Calculations on In4AsSb3 [I-42m, #121] with DFT-r2SCAN yield a single-crystal elastic constant C44 of 30.77 GPa, a Poisson's ratio (Voigt–Reuss–Hill average) of 0.283, a calculated Vickers hardness (empirical relation) of 3.544 GPa, an isotropic aggregate VP of 3.727 km/s, a vt (polycrystal) of 2.051 km/s and a θD from elastic constants of 211.2 K.
Calculations on Cd5SSe4 [I-4, #82] with Stillinger-Weber (force field) yield a single-crystal elastic constant C44 of 37.72 GPa, a Poisson's ratio (Voigt–Reuss–Hill average) of 0.249, an isotropic aggregate VP of 4.213 km/s, a vt (polycrystal) of 2.434 km/s and a θD from elastic constants of 267.9 K.